DFT results

| Crystal | Space group | Theory | Adsorption energy ΔE_F calculated with HSE06+D4 [eV] |
|---|---|---|---|
| CaCdHf<sub>2</sub>O<sub>6</sub>(0001) slab | R-3 | the study of adsorption in HSE06+D4 (starting from r2SCAN's structures) | 2.26 |
| ordered CaCd<sub>0.75</sub>Zn<sub>0.25</sub>Hf<sub>2</sub>O<sub>6</sub>(001) slab | P-1 | the study of adsorption in HSE06+D4 (starting from r2SCAN's structures) | 2.38 |
| GaAl<sub>5</sub>O<sub>9</sub>(0001) slab | P-3 | the study of adsorption in HSE06+D4 (starting from r2SCAN's structures) | 1.31 |
| SrZnHf<sub>2</sub>O<sub>6</sub>(0001) slab | R-3 | the study of adsorption in HSE06+D4 (starting from r2SCAN's structures) | 2.45 |